Calculated properties

Ra2LuTaO6 [Fm-3m] | HSE06 | calculated VBM–CBM gap 5.12 eV
La2MgPdO6 [No. 148] | HSE06 | calculated VBM–CBM gap 3.52 eV